First-principles data

* a-InGaZnO4 (low density, 5.24 g/cc), O atom (bonded to 1 In, 2 Ga and 1 Zn; 2.87 Å from the defect) at an O vacancy holding one H (charge +1; as H on metal; the missing O was bonded to 1 In and 2 Zn; nearest metals Zn at 1.8 Å, In at 2.2 Å, Zn at 2.9 Å, Ga at 3.1 Å and Ga at 3.2 Å): LAK on r2SCAN geometries (remark: such values missed their lab check; a learned potential made the glass) electric quadrupole coupling constant C_Q of the O-17 nucleus -2.56 MHz